DFT results

We ran PBEsol on Sr-doped wurtzite ZnO with Sr on 16.7% of cation sites (stress-free, Zn40Sr8O48 SQS supercell, one configuration) (remark: not checked against measurements) and found that its longitudinal sound speed along c at open circuit is 5.66 km/s.
We ran LAK + Boltzmann transport with a constant relaxation time on NbRuP (space group Pnma) (r2SCAN structure, axes b < a < c) (remark: the same calculation in r2SCAN missed its lab check on Hall coefficients for a constant mean free path; so anisotropic that a polycrystal's value can lie far from the mean) and found that its ordinary weak-field Hall coefficient at 295 K (negative if electron-like) (field along a) is -0.825 ×10⁻¹⁰ m³/C, its ordinary weak-field Hall coefficient at 295 K (negative if electron-like) (field along b) is -9.69 ×10⁻¹⁰ m³/C, its ordinary weak-field Hall coefficient at 295 K (negative if electron-like) (field along c) is -11.8 ×10⁻¹⁰ m³/C and its ordinary weak-field Hall coefficient at 295 K (negative if electron-like) (averaged over directions) is -7.43 ×10⁻¹⁰ m³/C.
When the gas-phase dissociation 1-C6H12 → CH3CH2CHCH2CHCH2 + H (parent molecule: 1-hexene) is calculated with PBE0-D3(BJ)//ωB97X-D3(BJ) (remark: not checked against measurements), the bond dissociation energy at 0 K is 4.04 eV.
We ran ωB97M-V with measured sublimation enthalpies and rev-vdW-DF2's formation energy of the solid on the reaction 2 Ru(CO)5(g) + 3 SiH4(g) → Ru2Si3(s) + 10 CO(g) + 6 H2(g) (remark: this method missed its lab check) and found that its reaction enthalpy at 298 K is -0.64 eV.
When the aqueous cleavage of the Ga-N bond of Ga(OH)2(H2O)-NHGa(OH)2(H2O) (a cluster model of GaN) by H2O2 (keeping its O-O bond) (3 further explicit waters, etchant at 1 mol/L, a path on which the metal first binds the new group) is calculated with ωB97M-V/SMD//B3LYP-D4 (remark: this method missed its lab check; the change with temperature is unreliable; the metal has fewer neighbors than in many solids, so may react far more easily than its film; the metal may hold too few waters; ωB97M-V's barriers on metals are below measured ones; forms with a further bridge, which can be much lower, were left out), the Gibbs energy barrier at 80 °C (largest rise from the reactants or any minimum reached first) is 76.2 kJ/mol and the log10 of the Eyring rate per bond in s⁻¹ (80 °C, 1 mol/L of etchant) is 1.6.
When gaseous CH2ClCH2Cl (name: 1,2-dichloroethane) is calculated with PBE0-D3(BJ)//ωB97X-D3(BJ), the vertical ionization energy is 10.78 eV and the adiabatic ionization energy is 10.36 eV.
When phosphorus vacancies in zincblende GaP (space group F-43m) (q = +1, without phonon-carrier scattering) is calculated with PBEsol (partly with r²SCAN force constants) + T-matrix and Boltzmann transport (remark: the same calculation in r2SCAN missed its lab check on dopants that give free carriers; the defect's scattering is probably a little low; rough, as it's largely extrapolated to long waves; a lower structure may have been missed; this charge state may not be the stable one; rough, as an atom is too loosely held to be harmonic), the lattice thermal conductivity at 300 K (1e21 defects/cm³) is 5.44 W/(m K).
When single Ni adatom on a free-standing pristine GaSe monolayer is calculated with rev-vdW-DF2 on r²SCAN+rVV10 geometries (remark: the same calculation in r2SCAN+rVV10 missed its lab check), the binding energy (at its deepest site, against the free atom, positive if bound) is 4.03 eV and the energy relative to the free atom (at the transition state for passing through) is -2.69 eV.
We ran r2SCAN on the point defect Pd_Hf in m-HfO2 (spin magnetic moments of 1 and 0 μB in charge states -3 and -4, respectively) (remark: it has rearranged away from the named sites; a lower electronic state was found; one vibration describes it poorly; the host also self-traps holes; such values missed their lab check) and found that its emission width at 0 K (hole capture at charge -4) is 0.39 eV.
When the reaction CH3O3S* + H2O → MeSO3H + OH* at a full inhibitor layer of methanesulfonic acid (bound by MeSO3H → CH3SO3* + ½ H2; 5.4 per nm²) on clean Cu(111) (lateral cell area 1.48 nm², under 10 Pa of gas) is calculated with transition-state theory on r²SCAN+rVV10 (remark: this method missed its lab check on layers' densities and losses; other bonds change too), the log10 of the reverse rate constant in s⁻¹ (250 °C) is 8.5, the Arrhenius activation energy of desorption of the gaseous product (250 °C) is 1.07 eV, the log10 of the prefactor of desorption of the gaseous product in s⁻¹ (250 °C) is 17.8, the log10 of the rate constant of desorption of the gaseous product in s⁻¹ (250 °C) is 7.5 and the log10 of the reaction probability per collision (250 °C) is -6.8.
We ran HSE06 on r²SCAN geometries on an In atom (neighbours O at 2.11, 2.12, 2.14, 2.23, 2.29 and 2.32 Å; nearest metal Ga at 3.07 Å; 5.43 Å from the defect) at an O vacancy (charge +1; the missing O was bonded to 3 In; nearest metals In at 2.1 Å, In at 2.3 Å, In at 2.4 Å, Ga at 3.6 Å and Zn at 3.7 Å) in InGaZnO4 (amorphous, low density, 5.53 g/cm³) (remark: not checked against measurements; a learned potential made the glass; this method's Ga and In couplings were 30 to 70% too small in two measured radicals; the isotropic part lacks core polarization; this form is never the stable one in HSE06) and found that its isotropic ¹¹⁵In hyperfine coupling is 115 MHz, its principal ¹¹⁵In hyperfine value (smallest in size) is 113 MHz, its principal ¹¹⁵In hyperfine value (middle in size) is 113 MHz and its principal ¹¹⁵In hyperfine value (largest in size) is 118 MHz.
We ran LAK on Y3In5 (space group Cmcm) (r2SCAN structure, axes b < a < c) and found that its product ρλ of resistivity and mean free path (constant mean free path, along a) is 21.5 ×10⁻¹⁶ Ω m², its product ρλ of resistivity and mean free path (constant mean free path, along b) is 30.1 ×10⁻¹⁶ Ω m², its product ρλ of resistivity and mean free path (constant mean free path, along c) is 20.9 ×10⁻¹⁶ Ω m² and its product ρλ of resistivity and mean free path (constant mean free path, from the conductivity's mean over directions) is 23.5 ×10⁻¹⁶ Ω m².
We ran LDA on rutile TiO2 with 1 Be_Ti and 1 V_O per 12-f.u. cell (stress-free P1 cell, most stable atomic arrangement found, axes from the ideal rutile unit cell (a ≤ b)) (remark: not checked against measurements; undoped rutile TiO2 comes out much too soft; includes local shifts around the defects) and found that its mean polar displacement of Ti along a is 0.003 Å, its mean polar displacement of Ti along b is 0.000 Å and its mean polar displacement of Ti along c is 0.052 Å.
When the reaction cyclo[C(CH)CCCCHCH]* + O* → cyclo[C(C)CCCCHCH]* + OH* on Ru(10-15) is calculated with optB88-vdW//rev-vdW-DF2 (remark: the same calculation in rev-vdW-DF2 missed its lab check), the activation barrier from the separately adsorbed reactants is 1.63 eV.
We ran PBEsol on HSE06 geometries on the Sn_Si-Si_i associate in diamond cubic Si (charge +1, spin 1/2, about Cs symmetry, nucleus: Si with 4 Si at 2.35 to 2.44 Å and 1 Sn at 2.68 Å, 2.43 Å from the atom with the most spin, mean of 2 alike) (remark: this charge is never the stable one) and found that its net spin on the atom (in its Voronoi cell) is 0.033 electrons.
We ran PBE0-D3(BJ) on the gas-phase reaction Rh(iPr-amd)(CO)2 → Rh(CO)2 + iPr-amd (iPr-amd: N,N'-diisopropylacetamidinato) and found that its shortest Rh-N distance to the leaving ligand in the reactant is 2.068 Å, its longest Rh-N distance to the leaving ligand in the reactant is 2.072 Å, its total Wiberg-Mayer bond order to the leaving ligand is 0.78, its Bader charge on the leaving ligand in the reactant is -0.39 e and its electronic dissociation energy to unrelaxed fragments is 449 kJ/mol.
We ran r²SCAN-D4//ωB97X-D3(BJ) on gaseous FeCpEt(CO) (name: carbonyl(cyclopentadienyl)(ethyl)iron) (remark: not checked against measurements; the double hybrid and the other functionals disagree; a ground state's spin is unsure) and found that its adiabatic electron affinity (the anion is rearranged) is 1.05 eV.
When the gas-phase ion-pair formation e⁻ + RhCl(PF3)2 → Rh(PF3)2⁺ + Cl⁻ + e⁻ is calculated with B2GP-PLYP-D3(BJ)//ωB97X-D3(BJ) (remark: not checked against measurements), the thermochemical threshold energy at 0 K is 7.75 eV.
We ran LAK on MgCo6Ge6 (space group P6/mmm) (r2SCAN structure) and found that its mean Fermi velocity is 5.35 ×10⁵ m/s.
We ran r²SCAN+rVV10//PBE0-D3(BJ) on the gas-phase reaction Al(CH2CHCH2)(N(CH3)2)2 → Al(CH2CHCH2)(N(CH3)2) + N(CH3)2 (remark: not checked against measurements) and found that its reaction enthalpy at 298 K is 335.1 kJ/mol.
When B on Al's site in AlSb (space group F-43m) (neutral, 1e20 defects/cm³) is calculated with r²SCAN + T-matrix and Boltzmann transport (remark: this method missed its lab check), the reduction of the lattice thermal conductivity at 300 K is 44 % and the added thermal resistivity at 300 K is 13 m K/kW.
We ran RPBE on rescaled rev-vdW-DF2 geometries on Cu in place of one Rh atom in the top plane of the stepped Rh(211) surface (remark: the same calculation in rev-vdW-DF2 missed its lab check on pure metals) and found that its substitution energy (Cu taken from solid Cu, Rh returned to solid Rh) is -0.33 eV and its segregation energy (from the like site 4.5 Å deep, negative if this site is favored) is -0.70 eV.
When an O atom (bonded to 1 In, 1 Ga and 1 Zn; to 2 In, 1 Ga and 1 Zn without the defect; 3.39 Å from the defect) at an O vacancy (charge +2; the missing O was bonded to 1 Ga and 2 Zn; nearest metals Zn at 2.4 Å, Ga at 2.5 Å, Zn at 2.7 Å, Zn at 3.0 Å and Zn at 3.4 Å) in a-In–Ga–Zn–O with cation ratio In:Ga:Zn = 5:1:3 is calculated with LAK on r²SCAN geometries (remark: such values missed their lab check; a learned potential made the glass; includes a lasting rearrangement of the glass), the quadrupole coupling C_Q of ¹⁷O is 4.24 MHz.
When a pair of neutral Cr and Se atoms in vacuum (zero of energy at infinitely separated atoms, lowest electronic state obtained) is calculated with scalar-relativistic Hartree-Fock (remark: not checked against measurements), the interaction energy (1.2 Å apart) is 47.48 eV, the interaction energy (1.3 Å apart) is 31.53 eV, the interaction energy (1.4 Å apart) is 21.23 eV, the interaction energy (1.5 Å apart) is 14.16 eV, the interaction energy (1.6 Å apart) is 8.947 eV and the interaction energy (1.8 Å apart) is 3.074 eV.
When the aqueous cleavage of the Si-N bond of Si(NH2)2(OH)-NH2 (a cluster model of silicon nitride) by water (helped by H3PO4) (3 further explicit waters, etchant at 1 mol/L, an alternative to the lowest path found, associative path) is calculated with ωB97M-V/SMD//B3LYP-D4 (remark: this method missed its lab check; ωB97M-V's Si-N barriers are far below those from measured etch rates), the Gibbs energy barrier at 25 °C (largest rise from the reactants or any minimum reached first) is 32.9 kJ/mol.
We ran ωB97M-V//ωB97X-D3(BJ) on gaseous hfac (name: the neutral radical of the hexafluoroacetylacetonato ligand) (remark: not checked against measurements; the ion is at best metastable) and found that its adiabatic ionization energy (the cation is rearranged) is 9.98 eV.
When the point defect Fe_i in quartz (O2Si) (space group P3_221) (total spin moment of 3 μB in the +1 charge state and 4 μB in the 0 charge state, with a metastable structure in the +1 charge state) is calculated with r2SCAN (remark: the spin is unsure; such energies were too low in their lab check), the vertical photoionization energy (electron release from charge 0) is 4.49 eV and the vertical emission energy if radiative (hole capture at charge 0) is 2.11 eV.
When a pair of neutral As and Rb atoms in vacuum (most stable electronic state found within the spin-unrestricted approach) is calculated with scalar-relativistic r²SCAN, the expectation value of S² (1.3 Å apart) is 0.00, the expectation value of S² (1.4 Å apart) is 0.00, the expectation value of S² (1.5 Å apart) is 0.00, the expectation value of S² (1.6 Å apart) is 0.00, the expectation value of S² (1.8 Å apart) is 0.00 and the expectation value of S² (2 Å apart) is 0.00.
We ran DD-PBE0 on HSE06 geometries on the V_O-V_O associate in α-Al2O3 (q = +1, S = 1/2, approximately Ci symmetry) and found that its net spin on all the Al atoms is 0.71 electrons and its net spin on all the O atoms is 0.29 electrons.
We ran PBE0-D3(BJ)/SMD//B3LYP-D4 with no outer waters on the aqueous equilibrium [CrF4(H2O)2]⁻ + F⁻ ⇌ [CrF5(H2O)]²⁻ + H2O (remark: the same calculation in ωB97M-V/SMD missed its lab check; the method's mean absolute error on like measurements is 8.8 log units) and found that its log10 of the binding constant at 25 °C is 9.6.
When Al(CH3CH(CH2)CH3)3 adsorbed on Al-terminated θ-CuAl2(001) precovered with 1.6 acac per nm² (1.83 nm² cell, acac: acetylacetonate) is calculated with RPBE//rev-vdW-DF2 (remark: the same calculation in rev-vdW-DF2 missed its lab check on clean surfaces; an adsorbed state may be short-lived), the change in adsorption energy from the clean surface (positive if weaker) is 1.43 eV.
We ran DD-r²SCAN on the point defect Sn_Zn in cubic SZn (spin magnetic moments of 1 and 0 μB in charge states +1 and 0, respectively) (remark: such barriers missed their lab check, and real ones can be far lower) and found that its classical capture barrier from the configuration-coordinate curves (electron capture at charge +1) is 1.44 eV, its Marcus capture barrier (electron capture at charge +1) is 0.57 eV, its classical capture barrier from the configuration-coordinate curves (hole capture at charge 0) is 1.20 eV and its Marcus capture barrier (hole capture at charge 0) is 0.83 eV.